Simulation summary

With RPBE, we obtain for a cluster of 4 Cu atoms on TiN(111) where the next N layer is replaced in full by NH (putative global minimum, unreacted with the surface) (remark: the same calculation in r2SCAN+rVV10 missed its lab check; an idealized termination) a binding energy per atom relative to isolated adatoms (positive = bound) of 0.45 eV, a dissociation energy for loss of one atom as an isolated adatom of 0.13 eV, an energy per atom relative to the bulk metal of 1.56 eV, a cohesive energy per atom of the adsorbed cluster, including its bonding to the surface, vs. free atoms (positive = bound) of 1.48 eV and an E_2 + E_2 − E_N (adsorbed clusters, N the total number of atoms) of 0.40 eV.
With LAK on r2SCAN geometries, we obtain for an O atom (bonded to 1 In, 1 Ga and 1 Zn; 3.71 Å from the defect) at an O vacancy (charge 0; the missing O was bonded to 3 In; nearest metals In at 1.7 Å, In at 2.1 Å, In at 2.4 Å, Ga at 2.9 Å and Ga at 3.5 Å) in a-InGaZnO4 (cooling rate 3 K/ps) (remark: such values missed their lab check; a learned potential made the glass) an electric quadrupole coupling constant C_Q of the O-17 nucleus of -4.01 MHz.
Calculations on dissociative electron attachment to gas-phase CBr2I yielding CBr2⁻ + I with PBE0-D3(BJ)//ωB97X-D3(BJ) (remark: not checked against measurements) yield a thermochemical onset at 0 K of -0.08 eV.
With HISS, we obtain for a P_Si center in alpha-quartz SiO2 (P3221, no. 154) (spin magnetic moments of 1 and 0 μB in charge states 0 and -1, respectively, metastable in charge state 0) (remark: one charge is never the lowest (negative U); one vibration describes it poorly; such values missed their lab check) a Huang–Rhys factor in charge state 0, starting from the geometry of charge state -1 of 74, an effective phonon frequency ħΩ for charge state 0 in the 0/-1 configuration coordinate diagram of 48 meV, a Huang–Rhys factor in charge state -1, starting from the geometry of charge state 0 of 48, an effective phonon frequency ħΩ for charge state -1 in the 0/-1 configuration coordinate diagram of 51 meV and a full width at half maximum of the emission band at 0 K for hole capture at charge -1 of 0.54 eV.
With LAK, we obtain for MgPd5P (P4/mmm) (r2SCAN structure) a G/A (ballistic) across (001) of 0.454 ×10¹⁵ S/m², a G/A (ballistic) across (100) of 0.347 ×10¹⁵ S/m², a G/A (ballistic) across (110) of 0.371 ×10¹⁵ S/m², a G/A (ballistic) across (101) of 0.413 ×10¹⁵ S/m² and a G/A (ballistic) across (111) of 0.410 ×10¹⁵ S/m².
With ωB97M-V//PBE0-D3(BJ), we obtain for the gas-phase reaction Ga(iPr-amd)3 + H2O → Ga(OH)(iPr-amd)2 + HiPr-amd (iPr-amd: N,N'-diisopropylacetamidinato) (remark: not checked against measurements) a ΔH_rxn at 298 K of 7.1 kJ mol⁻¹, a G(products) − G(reactants) at 298 K and 1 bar of -19 kJ mol⁻¹, a G(products) − G(reactants) at 500 K and 1 bar of -36 kJ mol⁻¹ and a G(products) − G(reactants) at 700 K and 1 bar of -53 kJ mol⁻¹.
Calculations on an O atom (bonded to H and C, and to W of the surface) of intact adsorbed EtCOOH on bare W(110) (coverage 0.88 per nm²) with r2SCAN+rVV10 yield an O–H bond length of 0.97 Å, an O–C bond length of 1.47 Å, an O–W bond length to the surface of 2.20 Å and a height above the topmost non-hydrogen atom of the adsorbate-free surface of 2.1 Å.
Calculations on the Al(CF3)2⁻ + CF3 channel of dissociative attachment to Al(CF3)3 in the gas phase with PBE0-D3(BJ)//ωB97X-D3(BJ) (remark: not checked against measurements) yield a thermochemical onset at 0 K of 0.53 eV.
With RPBE, we obtain for surface V_Al on HfAl(111) (CrB prototype, Al/Hf termination) (non-reconstructed surface, lowest-γ termination) (remark: not checked against measurements) a ΔE_f^eff vs. stoichiometric bulk at 300 °C of 0.85 eV.
With HSE06 ΔSCF on r2SCAN+rVV10 geometries, we obtain for a surface Al atom (bonded to 3 N, and to Cl of the adsorbate; 0.1 Å above the adsorbate-free surface's top heavy atom) beside reacted BCl3 (split into BCl2 (on Al and N) and Cl (on Al)) on bare AlN(10-10) (coverage 1.08 per nm²) (remark: its lab check passed, but had no case like this; other products may be lower) an Al 2p3/2 core-level shift with respect to the substrate line of 0.18 eV.
With r2SCAN-D4//ωB97X-D3(BJ), we obtain for gaseous GeH3(NEtMe) (name: (ethylmethylamino)germane) (remark: not checked against measurements) a first vertical ionization energy of 7.99 eV and an IP_ad of 7.38 eV.
Calculations on a Si dangling bond (three O back bonds) near the SiO2/Si(001) interface (model 2) (z = 2.6 Å into amorphous SiO2, with z = 0 at interface 1) with HSE06 (remark: one site in one model; its depth differs with its charge; this method missed its lab check) yield a defect level (+1/0) above E_V of silicon of 0.01 eV.
With r2SCAN with semicore states, we obtain for an In atom (bonded to 5 O at 2.13 to 2.54 Å) in amorphous mixed oxide of indium, gallium and zinc in the atomic proportions 5:1:6 (sample 2, generated by quenching, no defect introduced) (remark: such values missed their lab check, which had only other elements; a learned potential made the glass) a quadrupole coupling constant C_Q of ¹¹⁵In of -198 MHz.
Calculations on a Ti_i center in α-GaN (charge +1, spin 3/2, about C3v symmetry, nucleus: Ga with 4 N at 1.92 to 2.04 Å and 1 Ti at 2.56 Å, 2.56 Å from the atom with the most spin, mean of 3 alike) with HSE06 (remark: the ground state is unsure) yield a ⁶⁹Ga quadrupole coupling constant of 22.8 MHz, an asymmetry parameter η of 0.65, a site spin magnetisation (Voronoi-cell integration) of 0.058 electrons, a PAW-sphere s spin population of the atom of -0.003 electrons, a PAW-sphere p spin population of the atom of 0.009 electrons and a d-orbital spin population in the atom's PAW sphere of 0.017 electrons.
With rev-vdW-DF2, we obtain for the reaction CN* → C* + N* on Al-terminated γ-TiAl(110) (remark: not checked against measurements) a reaction energy for separately adsorbed reactants and products of -1.36 eV.
With r2SCAN+SOC, we obtain for beta-MoNi4 (geometry optimized at the r²SCAN level) a Fermi velocity averaged over the Fermi surface of 2.32 ×10⁵ m/s.